Computed values

Calculations on the reaction O-[C3H9Si]* + HfI4 → O-HfI3* + [C3H9Si]I at a full inhibitor layer of (dimethylamino)trimethylsilane (bound by SiMe3(NMe2) + H* → SiC3H9* + C2H7N; 2.5 per nm²), less one molecule per cell, on amorphous HfO2 surface bearing 6.7 OH groups per nm² (1.19 nm² periodic slab, gas held at 10 Pa) with transition-state theory on r²SCAN+rVV10 (remark: not checked against measurements; one patch of a glass that a learned potential made; with estimated vibrations) yield a log10 of the net rate per site in s⁻¹ at 250 °C, ignoring competing reactions of -2.2 and a log10 of the net rate per site in s⁻¹ at 350 °C, ignoring competing reactions of -2.1. Calculations on the reaction Hf(NMe2)4 → Hf(NMe2)3* + NMe2* (Hf(NMe2)4 = tetrakis(dimethylamido)hafnium) at a full inhibitor layer of 3-hexyne (bound by hexyne + H* → C6H11*; 2.7 per nm²), less one molecule per cell, on amorphous MoO3 with 4.1 OH per nm² (a model of molybdenum's native oxide) (1.46 nm² cell, gas at 10 Pa) with transition-state theory on HSE06-D3(BJ)//r²SCAN+rVV10 (remark: not checked against measurements; a surface atom is drawn up, over an unknown barrier; from a constrained structure, not a true saddle; one patch of a glass that a learned potential made; the product can fall back, so it assumes a further step that takes 1 s; with estimated vibrations) yield a log10 of the net rate per site in s⁻¹ at 150 °C, ignoring competing reactions of -0.2, a log10 of the net rate per site in s⁻¹ at 250 °C, ignoring competing reactions of -3.2 and a log10 of the net rate per site in s⁻¹ at 350 °C, ignoring competing reactions of -5.2. With transition-state theory on ωB97M-V//r²SCAN+rVV10, we obtain for the reaction Mo(PhEt)2 → Mo(PhEt)* + PhEt (Mo(PhEt)2 = bis(ethylbenzene)molybdenum) on SiO2(101) (α-cristobalite, 4.9 single SiOH/nm²) (1.63 nm² periodic slab, gas held at 10 Pa) (remark: r2SCAN+rVV10 missed its lab check on sticking probabilities; a lower path may exist; the adsorbed product is no minimum; the products lie above the transition state) a log10 of the net rate per site in s⁻¹ at 150 °C, ignoring competing reactions of -23.7, a log10 of the net rate per site in s⁻¹ at 250 °C, ignoring competing reactions of -18.4, a log10 of the net rate per site in s⁻¹ at 350 °C, ignoring competing reactions of -15.0 and a log10 of the net rate per site in s⁻¹ at 450 °C, ignoring competing reactions of -12.8. Calculations on the reaction Ru(tmm)(CO)3 → Ru(tmm)(CO)2* + CO* (Ru(tmm)(CO)3 = tricarbonyl(trimethylenemethane)ruthenium) at a full inhibitor layer of iodoethane (bound by EtI → C2H5* + I*; 1.7 per nm²) on clean TiN(100) (1.78 nm² periodic slab, gas held at 10 Pa) with transition-state theory on rev-vdW-DF2//r²SCAN+rVV10 (remark: not checked against measurements; an unconfirmed saddle; its electronic state is in doubt; the product can fall back, so it assumes a further step that takes 1 s; with estimated vibrations) yield a log10 of the net rate per site in s⁻¹ at 150 °C, ignoring competing reactions of -2.8, a log10 of the net rate per site in s⁻¹ at 250 °C, ignoring competing reactions of -3.0 and a log10 of the net rate per site in s⁻¹ at 350 °C, ignoring competing reactions of -4.5. With transition-state theory on rev-vdW-DF2//r²SCAN+rVV10, we obtain for the reaction RuO4 → RuO3* + O* at a full inhibitor layer of benzenethiol (bound by PhSH → C6H5S* + ½ H2; 1.9 per nm²) on bare Ru(0001) surface (1.57 nm² periodic slab, gas held at 10 Pa) (remark: not checked against measurements; an unconfirmed saddle; its electronic state is in doubt; the inhibitors move aside, over an unknown barrier; with estimated vibrations) a log10 of the net rate per site in s⁻¹ at 150 °C, ignoring competing reactions of 4.3, a log10 of the net rate per site in s⁻¹ at 250 °C, ignoring competing reactions of 4.3 and a log10 of the net rate per site in s⁻¹ at 350 °C, ignoring competing reactions of 4.2. Calculations on the reaction [C3H7O]* + HfCl4 → Cl* + [C3H7O]HfCl3 at a full inhibitor layer of isopropanol (bound by iPrOH → C3H7O* + ½ H2; 3.4 per nm²) on bare Cu(111) surface (1.48 nm² periodic slab, gas held at 10 Pa) with transition-state theory on rev-vdW-DF2//r²SCAN+rVV10 (remark: not checked against measurements; an upper limit; with estimated vibrations) yield a log10 of the net rate per site in s⁻¹ at 150 °C, ignoring competing reactions of 4.2, a log10 of the net rate per site in s⁻¹ at 250 °C, ignoring competing reactions of 4.1 and a log10 of the net rate per site in s⁻¹ at 350 °C, ignoring competing reactions of 4.1. With transition-state theory on optB88-vdW//r²SCAN+rVV10, we obtain for the reaction Ta(NtBu)(NMe2)3 → C10H26N4Ta* + H* (by C-H scission; Ta(NtBu)(NMe2)3 = (tert-butylimido)tris(dimethylamido)tantalum) at a full inhibitor layer of butanethiol (bound by BuSH → C4H9S* + ½ H2; 5.9 per nm²), less one molecule per cell, on bare Mo(110) surface (1.54 nm² periodic slab, gas held at 10 Pa) (remark: not checked against measurements; from a constrained structure, not a true saddle; its electronic state is in doubt; the final products' energy is unknown; with estimated vibrations) a log10 of the net rate per site in s⁻¹ at 150 °C, ignoring competing reactions of -39.4, a log10 of the net rate per site in s⁻¹ at 250 °C, ignoring competing reactions of -33.0 and a log10 of the net rate per site in s⁻¹ at 350 °C, ignoring competing reactions of -28.7. With transition-state theory on optB88-vdW//r²SCAN+rVV10, we obtain for the reaction [C8H17O3P]H* + HfCl4 → [C8H17O3P]HfCl3* + HCl at a full inhibitor layer of octylphosphonic acid (bound by OctPO3H2 + NH2* → PC8H18O3* + NH3; 4.3 per nm²), less one molecule per cell, on a-Si3N4 slab terminated by NH2 (4.3 nm⁻²) and NH (4.3 nm⁻²) (1.16 nm² periodic slab, gas held at 10 Pa) (remark: not checked against measurements; a chelated product may be lower; from a constrained structure, not a true saddle; its edge-sharing tetrahedra may be unusually reactive; one patch of a glass that a learned potential made; the reference layer relaxed to a lower form; the separated products may be too high; the slab has a lower form; the top may be a constrained point on the way into the layer; with estimated vibrations) a log10 of the net rate per site in s⁻¹ at 150 °C, ignoring competing reactions of 1.2, a log10 of the net rate per site in s⁻¹ at 250 °C, ignoring competing reactions of 0.8 and a log10 of the net rate per site in s⁻¹ at 350 °C, ignoring competing reactions of 0.6. With transition-state theory on optB88-vdW//r²SCAN+rVV10, we obtain for the reaction Hf(NMe2)4 → C8H23HfN4* + H* (by C-H scission; Hf(NMe2)4 = tetrakis(dimethylamido)hafnium) at a full inhibitor layer of (3-aminopropyl)triethoxysilane (bound by APTES → SiC7H18NO2* + C2H5O*; 1.3 per nm²), less one molecule per cell, on bare W(110) (1.48 nm² cell, gas at 10 Pa) (remark: not checked against measurements; an unconfirmed saddle; with estimated vibrations) a log10 of the net rate per site in s⁻¹ at 150 °C, ignoring competing reactions of 4.1, a log10 of the net rate per site in s⁻¹ at 250 °C, ignoring competing reactions of 4.1 and a log10 of the net rate per site in s⁻¹ at 350 °C, ignoring competing reactions of 4.0.